Formula, Space group, Functional, Plasma frequency [eV], RMS Fermi velocity [×10⁵ m/s], Product of resistivity and mean free path [×10⁻¹⁶ Ω m²], Minimum plasma energy ħω_p [eV], Largest principal plasma frequency [eV], Resistivity × MFP along the best axis [×10⁻¹⁶ Ω m²]
orthorhombic Sr7Al4Si9, No. 42, DFT-r2SCAN, 1.61, 2.87, 58.7, 1.20, 1.97, 43.8
hexagonal Sc3Mg3PdAu2, No. 189, DFT-r2SCAN, 3.86, 3.59, 13.0, 3.28, 4.82, 7.91
orthorhombic VW, No. 74, DFT-r2SCAN, 6.53, 5.25, 6.84, 5.77, 7.06, 5.85
ZrTiSi2, Pmn21, DFT-r2SCAN, 2.52, 4.08, 32.8, 2.49, 2.53, 31.9
tetragonal ZrPd6Ag, No. 123, DFT-r2SCAN, 4.38, 4.27, 13.2, 3.89, 4.61, 12.4
monoclinic Ta11Al4, No. 10, DFT-r2SCAN, 1.87, 1.91, 29.1, 1.76, 1.95, 27.9
tetragonal LaYPt, No. 129, DFT-r2SCAN, 4.14, 4.16, 12.6, 3.63, 5.00, 9.75
tetragonal Ti3Mn, No. 123, DFT-r2SCAN, 3.48, 2.91, 12.2, 2.56, 3.86, 10.0